Calculated properties

r2SCAN gives W2Cr3B4 [P21/c, #14] a per-atom electron population of the occupied W(5d) states of 4.8, an occupied W 5d band centre relative to EF of -4.18 eV, a per-atom electron population of the occupied Cr(3d) states of 5.1, an occupied Cr 3d band centre relative to EF of -2.96 eV, a per-atom electron population of the occupied B(2p) states of 2.6 and an occupied B 2p band centre relative to EF of -5.05 eV.

r2SCAN predicts that MgNi11 [C2/m, #12] has a per-atom electron population of the occupied Ni(3d) states of 8.8 and an occupied Ni 3d band centre relative to EF of -2.23 eV.

r2SCAN+rVV10 gives C5H11CuNO7S [P21, #4] a per-atom electron population of the occupied N(2p) states of 3.7, a barycentre of the filled part of the N 2p band referenced to the valence band edge Ev of -5.92 eV, a per-atom electron population of the occupied H(1s) states of 0.5, a barycentre of the filled part of the H 1s band referenced to the valence band edge Ev of -7.05 eV, a per-atom electron population of the occupied Cu(3d) states of 9.2 and a barycentre of the filled part of the Cu 3d band referenced to the valence band edge Ev of -2.07 eV.

r2SCAN gives Mn3PdS6 [R-3, #148] a per-atom electron population of the occupied Mn(3d) states of 5.3, an occupied Mn 3d band centre relative to EF of -3.77 eV, a per-atom electron population of the occupied Pd(4d) states of 8.9, an occupied Pd 4d band centre relative to EF of -3.16 eV, a per-atom electron population of the occupied S(3p) states of 4.6 and an occupied S 3p band centre relative to EF of -3.84 eV.

r2SCAN gives PaPd6Cu [P4/mmm, #123] a per-atom electron population of the occupied Pa(6d) states of 3.1, an occupied Pa 6d band centre relative to EF of -3.73 eV, a per-atom electron population of the occupied Pa(5f) states of 1.6, an occupied Pa 5f band centre relative to EF of -2.64 eV, a per-atom electron population of the occupied Pd(4d) states of 9.2 and an occupied Pd 4d band centre relative to EF of -3.10 eV.

r2SCAN predicts that Y2Ni2Sn [Immm, #71] has a per-atom electron population of the occupied Sn(5p) states of 3.2 and an occupied Sn 5p band centre relative to EF of -2.91 eV.

r2SCAN+rVV10 predicts that Ag2CdP2S6 [C2/c, #15] has a per-atom electron population of the occupied Ag(4d) states of 9.8, a barycentre of the filled part of the Ag 4d band referenced to the valence band edge Ev of -2.93 eV, a per-atom electron population of the occupied Cd(4d) states of 10, a barycentre of the filled part of the Cd 4d band referenced to the valence band edge Ev of -7.80 eV, a per-atom electron population of the occupied P(3p) states of 2.9 and a per-atom electron population of the occupied S(3p) states of 4.7.

r2SCAN gives BaMgPdGa2 [Imm2, #44] a per-atom electron population of the occupied Ba(5p) states of 5.9, an occupied Ba 5p band centre relative to EF of -13.43 eV, a per-atom electron population of the occupied Pd(4d) states of 9.5, an occupied Pd 4d band centre relative to EF of -2.97 eV, a per-atom electron population of the occupied Ga(4s) states of 1.4 and an occupied Ga 4s band centre relative to EF of -5.99 eV.

r2SCAN gives Cu14ZnGa [Amm2] a per-atom electron population of the occupied Cu(3d) states of 9.8, an occupied Cu 3d band centre relative to EF of -3.11 eV, a per-atom electron population of the occupied Zn(3d) states of 10, an occupied Zn 3d band centre relative to EF of -7.92 eV, a per-atom electron population of the occupied Ga(4s) states of 1.4 and an occupied Ga 4s band centre relative to EF of -7.40 eV.

r2SCAN predicts that Li10Zn4O9 [P42/nmc, #137] has a per-atom electron population of the occupied Zn(3d) states of 9.9, a barycentre of the filled part of the Zn 3d band referenced to the valence band edge Ev of -4.45 eV, a per-atom electron population of the occupied O(2p) states of 5.4 and a barycentre of the filled part of the O 2p band referenced to the valence band edge Ev of -1.93 eV.

r2SCAN+rVV10 gives K5AuO2Br2 [Pbam] a per-atom electron population of the occupied Br(4p) states of 5.7 and a barycentre of the filled part of the Br 4p band referenced to the valence band edge Ev of -3.49 eV.

r2SCAN gives Nb3InSn [P21/m, #11] a per-atom electron population of the occupied Sn(5s) states of 1.2, an occupied Sn 5s band centre relative to EF of -8.26 eV, a per-atom electron population of the occupied Sn(5p) states of 2.7 and an occupied Sn 5p band centre relative to EF of -3.51 eV.

r2SCAN predicts that La8CoRh2Pd [P2/m, #10] has a per-atom electron population of the occupied Rh(4d) states of 8.3, an occupied Rh 4d band centre relative to EF of -2.91 eV, a per-atom electron population of the occupied Pd(4d) states of 9.2 and an occupied Pd 4d band centre relative to EF of -3.79 eV.

r2SCAN gives Tl2B4O7 [P-1, #2] a per-atom electron population of the occupied Tl(6s) states of 1.8, a barycentre of the filled part of the Tl 6s band referenced to the valence band edge Ev of -2.82 eV, a per-atom electron population of the occupied Tl(6p) states of 0.6, a barycentre of the filled part of the Tl 6p band referenced to the valence band edge Ev of -2.59 eV, a per-atom electron population of the occupied B(2p) states of 1.1 and a barycentre of the filled part of the B 2p band referenced to the valence band edge Ev of -5.68 eV.

r2SCAN+rVV10 gives (O2)RhF6 [P-1, #2] a per-atom electron population of the occupied Rh(4d) states of 6.2, an occupied Rh 4d band centre relative to EF of -5.62 eV, a per-atom electron population of the occupied O(2p) states of 3.5, an occupied O 2p band centre relative to EF of -5.73 eV, a per-atom electron population of the occupied F(2p) states of 5.4 and an occupied F 2p band centre relative to EF of -3.41 eV.

r2SCAN gives Sr6Mg2In [Fmmm, #69] a per-atom electron population of the occupied In(5s) states of 1.7, an occupied In 5s band centre relative to EF of -5.08 eV, a per-atom electron population of the occupied In(5p) states of 3.6 and an occupied In 5p band centre relative to EF of -1.04 eV.

r2SCAN predicts that Ti5NiRh4 [P4/mmm, #123] has a per-atom electron population of the occupied Ti(3d) states of 2.8, an occupied Ti 3d band centre relative to EF of -2.69 eV, a per-atom electron population of the occupied Ni(3d) states of 8.7, an occupied Ni 3d band centre relative to EF of -2.73 eV, a per-atom electron population of the occupied Rh(4d) states of 8.3 and an occupied Rh 4d band centre relative to EF of -3.64 eV.

r2SCAN+rVV10 gives GaTeF [Pm] a per-atom electron population of the occupied Te(5p) states of 4.0, a barycentre of the filled part of the Te 5p band referenced to the valence band edge Ev of -1.93 eV, a per-atom electron population of the occupied F(2p) states of 5.6 and a barycentre of the filled part of the F 2p band referenced to the valence band edge Ev of -3.83 eV.

r2SCAN gives RhZnSn4 [I4/mcm] a per-atom electron population of the occupied Sn(5p) states of 2.6 and an occupied Sn 5p band centre relative to EF of -3.90 eV.

r2SCAN gives Co2Rh4Pt3 [C2/m, #12] a per-atom electron population of the occupied Co(3d) states of 7.6, an occupied Co 3d band centre relative to EF of -2.91 eV, a per-atom electron population of the occupied Rh(4d) states of 8.2, an occupied Rh 4d band centre relative to EF of -2.81 eV, a per-atom electron population of the occupied Pt(5d) states of 8.9 and an occupied Pt 5d band centre relative to EF of -3.84 eV.

r2SCAN gives RbNa2LiH4 [Cmcm, #63] a per-atom electron population of the occupied Rb(4p) states of 6.0, a barycentre of the filled part of the Rb 4p band referenced to the valence band edge Ev of -10.41 eV, a per-atom electron population of the occupied H(1s) states of 1.6 and a barycentre of the filled part of the H 1s band referenced to the valence band edge Ev of -0.93 eV.

r2SCAN+rVV10 gives C16H12N2OS [P-1, #2] a per-atom electron population of the occupied C(2p) states of 2.7, a barycentre of the filled part of the C 2p band referenced to the valence band edge Ev of -5.18 eV, a per-atom electron population of the occupied H(1s) states of 0.7, a barycentre of the filled part of the H 1s band referenced to the valence band edge Ev of -6.17 eV, a per-atom electron population of the occupied O(2p) states of 4.7 and a barycentre of the filled part of the O 2p band referenced to the valence band edge Ev of -3.19 eV.

r2SCAN predicts that Lu2CoAl3 [P63/mmc, #194] has a per-atom electron population of the occupied Al(3p) states of 2.4 and an occupied Al 3p band centre relative to EF of -3.14 eV.

r2SCAN gives Ni6RhGe [C2/m] a per-atom electron population of the occupied Ni(3d) states of 8.8, an occupied Ni 3d band centre relative to EF of -2.13 eV, a per-atom electron population of the occupied Rh(4d) states of 8.3, an occupied Rh 4d band centre relative to EF of -3.19 eV, a per-atom electron population of the occupied Ge(4s) states of 1.5 and an occupied Ge 4s band centre relative to EF of -10.12 eV.

r2SCAN gives Ca3CuIn3Si2 [P-62m, #189] a per-atom electron population of the occupied Si(3p) states of 3.5 and an occupied Si 3p band centre relative to EF of -2.29 eV.

r2SCAN predicts that La3EuZr4O14 [R-3m, #166] has a per-atom electron population of the occupied La(5d) states of 1.1, a barycentre of the filled part of the La 5d band referenced to the valence band edge Ev of -2.50 eV, a per-atom electron population of the occupied La(4f) states of 0.2, a barycentre of the filled part of the La 4f band referenced to the valence band edge Ev of -1.45 eV, a per-atom electron population of the occupied Eu(5d) states of 1.0 and a barycentre of the filled part of the Eu 5d band referenced to the valence band edge Ev of -2.45 eV.

r2SCAN gives BeZnGe2As4 [I-42m] a per-atom electron population of the occupied Zn(3d) states of 10, a barycentre of the filled part of the Zn 3d band referenced to the valence band edge Ev of -7.04 eV, a per-atom electron population of the occupied Ge(4s) states of 1.3, a barycentre of the filled part of the Ge 4s band referenced to the valence band edge Ev of -9.45 eV, a per-atom electron population of the occupied Ge(4p) states of 2.4 and a per-atom electron population of the occupied As(4s) states of 1.5.

r2SCAN predicts that palladium [R-3m, #166] has a per-atom electron population of the occupied Pd(4d) states of 9.3 and an occupied Pd 4d band centre relative to EF of -2.57 eV.

r2SCAN+U gives V3O5F [P21, #4] a per-atom electron population of the occupied V(3d) states of 3.0, an occupied V 3d band centre relative to EF of -3.57 eV, a per-atom electron population of the occupied O(2p) states of 4.9, an occupied O 2p band centre relative to EF of -4.52 eV, a per-atom electron population of the occupied F(2p) states of 5.6 and an occupied F 2p band centre relative to EF of -6.51 eV.

r2SCAN gives Sc6CSe5 [C2/m, #12] a per-atom electron population of the occupied Sc(3d) states of 1.9, an occupied Sc 3d band centre relative to EF of -3.18 eV, a per-atom electron population of the occupied C(2p) states of 3.5, an occupied C 2p band centre relative to EF of -3.01 eV, a per-atom electron population of the occupied Se(4p) states of 4.8 and an occupied Se 4p band centre relative to EF of -4.80 eV.

r2SCAN+rVV10 gives C13H11NO4 [P-1, #2] a per-atom electron population of the occupied C(2p) states of 2.6, a barycentre of the filled part of the C 2p band referenced to the valence band edge Ev of -5.20 eV, a per-atom electron population of the occupied H(1s) states of 0.7, a barycentre of the filled part of the H 1s band referenced to the valence band edge Ev of -5.52 eV, a per-atom electron population of the occupied O(2p) states of 4.5 and a barycentre of the filled part of the O 2p band referenced to the valence band edge Ev of -4.55 eV.

r2SCAN+rVV10 predicts that C6H6IN [P32] has a per-atom electron population of the occupied I(5p) states of 4.9 and a barycentre of the filled part of the I 5p band referenced to the valence band edge Ev of -2.40 eV.